Computed values

Task: estimate the r2SCAN meta-GGA result for AgIn3 [P63/mmc] (remark: doubtful).
Answer: density of states within about 0.2 eV of the Fermi energy 0.398 states/eV per atom

Q: What does GGA-PBEsol give for Pb₃Si₃P₈ [#174]?
A: The V/N is 25.5 Å3/atom.